{"formula": "L12 FePd3", "case": "ε = -2.4% along [110], all other strain components zero", "measured": "unstrained FePd3 (ordered, Pm-3m): ordered moment 3.1 μB (for Fe)", "xc": "GGA-PBEsol", "density of states within about 0.2 eV of the Fermi level [states/eV per atom]": 0.861, "mean Fermi velocity [10⁵ m/s]": 2.794, "spin polarisation near the Fermi level [%]": -51.81, "largest spin moment on one atom [μB]": 3.295, "energy relative to the unstrained cell [meV/atom]": 9.313, "uniaxial stress, positive in tension [GPa]": -9.153}
{"formula": "CuSO4", "sg": "I-4", "xc": "rMS-RPBEl", "remark": "doubtful: it relaxed to a cell whose proportions differ from the given one's by over 8%", "calculated band gap [eV]": 1.17}
{"formula": "MgCdCo2Ni2In2", "sg": "P-4m2", "case": "at 4 GPa", "xc": "MS-PBEl", "magnetic moment [μB per atom]": 0.33}
{"formula": "LaCo2B2", "sg": "I4/mmm", "case": "[001] axis strained uniaxially by -1.5%", "xc": "PET-MAD-S 1.6 (machine-learned potential)", "energy relative to the unstrained cell [meV/atom]": 1.730, "uniaxial stress, positive in tension [GPa]": -2.726}
{"formula": "RhSn2", "sg": "Cmce", "case": "[100] axis strained uniaxially by +2%", "measured": "unstrained RhSn2 (C16, I4/mcm): band gap 0 eV (a metal, no gap)", "xc": "HSE06 hybrid DFT", "calculated band gap [eV]": 0.00}
{"formula": "C18H12BrN3O3", "sg": "P-1", "xc": "rVV10", "formation energy [eV per atom]": -0.16}
{"formula": "NiAu3In", "sg": "I4mm", "case": "under biaxial strain of -1% in the (100) plane", "xc": "GGA-PBEsol", "volume [Å³ per atom]": 16.5}
{"formula": "Sn3Pb5O8", "sg": "Cm", "xc": "mBEEF", "calculated band gap [eV]": 2.07}
{"formula": "SrTiIrAl", "sg": "F-43m", "xc": "vdW-DF-cx", "lowest optical phonon at the zone centre (negative if imaginary) [cm⁻¹]": 123.0}
{"formula": "BiNbO4", "sg": "Cmc21", "case": "+2% uniaxial strain along [010], other dimensions held", "xc": "r2SCAN meta-GGA", "remark": "doubtful", "electron effective mass [electron masses]": 1.06}
{"formula": "FeNi2Au", "sg": "R-3m", "case": "under biaxial strain of -1.5% in the (0001) plane", "xc": "CHGNet 0.3.0 (machine-learned potential)", "volume [Å³ per atom]": 13.1}
{"formula": "YCo", "sg": "P6_3/mmc", "xc": "r2SCAN meta-GGA", "density [g/cm³]": 5.901, "mean distance to the nearest neighbour [Å]": 2.578, "lattice constant a [Å]": 4.604, "lattice constant c [Å]": 4.532, "mean distance from the Co site to its 2 nearest neighbours [Å]": 2.266}
{"formula": "CoCuAl2", "sg": "P4/mmm", "xc": "PET-OMat-S (machine-learned potential)", "bulk modulus [GPa]": 140}
{"formula": "MgScAu4Zn2", "sg": "R-3m", "case": "50% unlike-species pairs, R-3m ordering", "xc": "GGA-PBEsol", "formation energy [eV per atom]": -0.50}
{"formula": "Co2Pt2Ni3", "sg": "Cm", "xc": "PBEsol+DMFT", "calculated band gap [eV]": 0.00}
{"formula": "Sc2Pd2Pb", "sg": "P4/mbm", "case": "under biaxial strain of +1.5% in the (110) plane", "xc": "r2SCAN meta-GGA", "remark": "doubtful", "energy relative to the unstrained cell [meV/atom]": 3.952}